Calculations on Al on C's site in 4H-SiC (P63mc) (in its lowest form at each charge) with HSE06 (remark: the same atoms are lower as another defect; not checked against measurements) yield a relaxation volume (charge -1, Fermi level at the valence band top) of 19.7 Å³, a relaxation volume (charge -1, Fermi level at the conduction band bottom) of 19.4 Å³, a slope of the formation energy with tensile biaxial strain in the (001) plane (charge -1, Fermi level at the valence band top) of -469 meV/% and a slope of the formation energy with tensile strain under uniaxial stress along [100] (charge -1, Fermi level at the valence band top) of -186 meV/%.

Calculations on a nitrogen dopant on an oxygen site neighboring an oxygen-site vacancy in monoclinic HfO2 (lowest-energy state along the hop path) with PBEsol (remark: a rival form or path lies close; not checked against measurements) yield a relaxation volume (charge +1, Fermi level at the valence band top) of 0.4 Å³ and a relaxation volume (charge +1, Fermi level at the conduction band bottom) of 1.9 Å³.

With r2SCAN, we obtain for a hydrogen interstitial defect neighboring a hydrogen interstitial defect in ordered Hf0.5Zr0.5O2 (Pc) (atomically ordered alloy, global-minimum geometry for each charge state q) (remark: not checked against measurements) a relaxation volume (charge 0) of 5.4 Å³, a slope of the formation energy with tensile biaxial strain in the (001) plane (charge 0) of -118 meV/% and a slope of the formation energy with tensile strain under uniaxial stress along [100] (charge 0) of -27 meV/%.

Calculations on N on O's site next to N on O's site in hexagonal La2O3 (P-3m1) (in its lowest form at each charge) with DD-r²SCAN (remark: not checked against measurements) yield a relaxation volume (charge +3, Fermi level at the valence band top) of 14.6 Å³ and a relaxation volume (charge +3, Fermi level at the conduction band bottom) of 16.1 Å³.